r2SCAN predicts that Si-site Ru impurity at the 90-degree Shockley partial dislocation in silicon (Si) (Fd-3m, cubic) (Burgers vector 1/6⟨112⟩, line along ⟨110⟩, glide plane (111), core structure: glide set, with the single-period reconstruction, one defect per 15.4 Å of line) (remark: this method missed its lab check) has a defect–dislocation binding energy at EF = EV + 0.08 eV, positive for attraction of 0.61 eV and a defect–dislocation binding energy at EF = EV + 0.59 eV, positive for attraction of 0.86 eV.
RPBE on r2SCAN geometries predicts that solute Sn atoms in tungsten carbide (WC) (P-6m2, hexagonal) (Δμi ≤ 0 and vacancy E_f ≥ 0 as the only bounds on the rich limits, no limits from other compounds) (remark: the same calculation in r2SCAN missed its lab check) has an equilibrium activation energy for diffusion by the W vacancy mechanism, relative to its most stable site (W-rich limit) of 9.24 eV and an activation energy for W-vacancy-mediated diffusion at equilibrium under C-rich conditions, referenced to the most stable site of 8.83 eV.
r2SCAN+rVV10 gives W diffusion along the coincidence interface of Ru(0001) with two sheets of graphene (matched at 13:16 surface cells, rotated by 13.9°, graphene strained by -1% and -1%) (remark: the same calculation in r2SCAN missed its lab check; an idealized interface) a segregation energy, E_seg, with respect to the most stable bulk site in Ru (negative for attraction) of -0.40 eV.
optB88-vdW//rev-vdW-DF2 gives MoOCl4* → MoOCl3* + Cl* on O-precovered, Si-terminated Mo3Si(110) (14.8 O/nm²) (lateral cell area: 1.35 nm²) (remark: the same calculation in rev-vdW-DF2 missed its lab check on clean surfaces' barriers; the layer has a lower arrangement that the search missed; the surface itself rearranges; the layer rearranges into a higher form than its reference, and a lower one may exist; it binds differently on the clean surface) a transition-state energy relative to that on the clean surface, both referenced to the gas phase of 3.27 eV.
HSE06 gives Ni on Si's site in Si2N2O (Cmc21) (charge 0, spin 2, about C1 symmetry) an integrated spin density summed over all N sites of 1.61 electrons, an integrated spin density summed over all Ni sites of 2.04 electrons, an integrated spin density summed over all O sites of 0.28 electrons and an integrated spin density summed over all Si sites of 0.07 electrons.
RPBE gives B diffusion along the Σ7 (21-30)[0001] symmetric tilt grain boundary in hcp Ru (remark: the same calculation in r2SCAN missed its lab check) a Q ∥ [0001] (incl. any defect formation) of 1.06 eV, a Q ∥ [4-510] (incl. any defect formation) of 2.12 eV, an activation energy difference relative to bulk diffusion, along the easiest direction of -0.60 eV and a Qgb − Qv + E_seg (minimum over directions, E_seg < 0 for segregation) of -2.36 eV.
PBEsol at r2SCAN's lattice predicts that a Mn-on-Ga substitution adjacent to a Li-on-Ga substitution (MnGa–LiGa) in hexagonal gallium nitride (q = 0, point group Cs) has a ⟨d(Li–N)⟩ over 3 N neighbors of the defect Li of 1.994 Å.
PBE0-D3(BJ)//ωB97X-D3(BJ) predicts that the product complex of the gas-phase ligand exchange Cu(iPr-amd) + SiH2Cl2 → CuH + SiHCl2N(C(CH3)(NCH(CH3)2))(CH(CH3)2) (singlet; iPr-amd: N,N'-diisopropylacetamidinate) (remark: not checked against measurements) has an enthalpy change from the free reactants at 298 K of -131.1 kJ mol⁻¹.
r2SCAN molecular dynamics gives one impact of a neutral 50 eV Ar atom on β-Si3N4 (0001) face with 6.0 F/nm² plus 6.0 NH/nm² (vertical incidence, aimed 0.1 Å from the highest Si, line passing 0.93 Å from an F at z = +1.1 Å and 0.10 Å from an Si at z = −0.1 Å (z up from the top), slab 0 K, depth below the host's top atom, negative above) (remark: one trajectory, not a mean) a projectile depth position (t = 26.1 fs) of -1.08 Å, a projectile depth position (t = 39.7 fs) of -0.96 Å, a projectile depth position (t = 58.6 fs) of -1.40 Å, a projectile depth position (t = 76.5 fs) of -1.98 Å, a projectile depth position (t = 93.5 fs) of -2.58 Å and a projectile depth position (t = 110.2 fs) of -3.19 Å.
HSE06 gives carbon substituted for silicon near the interface of SiO2 with the (11-20) face of 4H-SiC (2.0 Å into the amorphous SiO2 from interface 2, at a site bonded to 1 C + 3 O, Fermi level at the VBM of 4H-SiC, against graphite and Si) (remark: one site in one model; includes a wider rearrangement of the stack; not converged with the cell's size; its depth differs with its charge; not checked against measurements) a formation energy, charge state -1 of 9.75 eV.
HSE06 on r2SCAN geometries gives an O atom (bonded to 2 Ga and 1 Zn; 3.02 Å from the defect) at an O vacancy with one H 2.2 Å away (charge -1; as H on metal; the missing O was bonded to 2 Ga and 2 Zn; the metals nearest to the vacant site are Ga at 1.4 Å, Ga at 1.6 Å, Zn at 2.1 Å, Zn at 2.6 Å and Zn at 2.7 Å) in amorphous Ga-Zn oxide (Ga:Zn = 1:1) (remark: such values missed their lab check; a learned potential made the glass; metals trap two of the electrons) a ¹⁷O C_Q of 5.71 MHz.
HISS gives an interstitial Na atom adjacent to a Hf-on-Si substitution (Na_i–Hf_Si) in α-quartz silica (P3_221, trigonal) (μ_tot(q = +1) = 0 μB, μ_tot(q = 0) = 1 μB) (remark: one charge is never the lowest (negative U); such values missed their lab check) an E(q = +1, Req of q = 0) − E(q = +1, Req of q = +1) of 1.69 eV, a S (q = +1, from the q = 0 geometry) of 63, a ħω_eff, charge state q = +1, along the +1/0 configuration coordinate of 23 meV, a ħω_eff, charge state q = 0, along the +1/0 configuration coordinate of 26 meV and a spectral width of the emission at T = 0 K (h⁺ capture, initial q = 0) of 0.62 eV.
RPBE//rev-vdW-DF2 gives the H-transfer step from adsorbed CH3CHCH2 to the Ir(100) surface, CH3CHCH2* → CH3CHCH* + H* (remark: not checked against measurements) a reaction energy for separately adsorbed reactants and products of -0.19 eV.
r2SCAN predicts that a Zn atom (bonded to 4 O at 1.87 to 2.14 Å) in a-GaZnO (Ga:Zn = 2:1) (non-defective cell, melt-quench realization 4) (remark: such values missed their lab check; a learned potential made the glass) has a ⁶⁷Zn NMR quadrupolar coupling parameter C_Q of 30.2 MHz and a quadrupole asymmetry parameter η of 0.54.
binary-encounter-Bethe (BEB) theory on G0W0 levels//ωB97X-D3(BJ) gives gaseous SnCl(OMe) (name: chloro(methoxo)tin) (remark: not checked against measurements) a 100 eV total electron ionisation (EI) cross-section of 12.0 Å², a 200 eV total electron ionisation (EI) cross-section of 9.31 Å², a 500 eV total electron ionisation (EI) cross-section of 5.36 Å² and a 1000 eV total electron ionisation (EI) cross-section of 3.22 Å².
PBEsol on r2SCAN geometries predicts that an Ru atom dissolved interstitially in amorphous ZrSiO4 (εF = Eg/2, referenced to the VBM) (remark: not checked against measurements; a learned potential made the glass) has an energetically favored charge state of 1 e.